Simulation summary

crystal  space group  case  method  remark  result  measured
Ta4Co2B  Fd-3m  -  DFT (PBE)  -  largest atomic spin magnetic moment 0.460 Bohr magnetons  -
silicon diselenide (SiSe2)  P3121  -  DFT (PBE)  -  ΔE_f -0.30 eV atom⁻¹  SiSe2 (phase not stated): formation enthalpy = -177.6 kJ/mol (single crystal, 298.15 K, fluorine combustion calorimetry)
Ge2OF2  C2/m  -1.5% (001) biaxial strain  r²SCAN+rVV10  -  unit-cell parameter a 8.494 Å; cell parameter along the c axis 4.800 Å; ρ_calc 4.373 g cm⁻³; shortest Ge–neighbor distance in the first coordination shell 1.894 Å; ε_zz (z normal to the (001) plane) 0.845 %  -
Al2GeSiO7  Cm  -  DFT (PBEsol)  doubtful  harmonic average of the effective mass of holes over crystal directions 1.823 m₀  -
magnesite (magnesium carbonate)  R-3c  -  DFT (PBE)  -  calculated bandgap 4.97 eV  -
ordered ZrS1.5Se0.5  P3m1  at the lattice parameters of Mo2S3Se  PBE+D3(BJ)  -  density of electronic states g(E) within roughly 0.2 eV on either side of the Fermi level 0.542 states/eV per atom  -
Hf2TiGeO8  Cm  +1% (001) biaxial strain  DFT (r2SCAN)  -  V/N 13.1 Å^3/atom  -
TaNbMo2Al12  Pmmm  -2.4% strain applied along the [100] axis  vdW-DF  -  density of electronic states g(E) within roughly 0.4 eV on either side of the Fermi level 0.350 states/eV per atom  -
Na3Bi2  C2/c  +1.2% uniaxial strain along [100]  DFT-LDA  doubtful  density of electronic states g(E) within roughly 0.2 eV on either side of the Fermi level 0.280 states/eV per atom  -
Ba2TiTaO6  P4/mmm  -  DFT (PBE)  doubtful: it includes the strain energy of another functional's geometry  ΔE_f -3.16 eV atom⁻¹  -
InBN2  P-4m2  -  DFT (PBEsol)  -  electron effective mass 0.16 m₀  -
V5P4Br4  Cm  +1% biaxial strain in the (001) plane  DFT (PBE)  -  V/N 19.1 Å^3/atom  -